r²SCAN with HSE06's shift run on a-(In2O3)0.265(Ga2O3)0.25(ZnO)0.485 (remark: a learned potential made the glass) finished: n (λ = 633 nm) = 2.044
r²SCAN with HSE06's shift run on a-(In2O3)0.328(Ga2O3)0.311(ZnO)0.361 (remark: a learned potential made the glass) finished: n (λ = 633 nm) = 2.032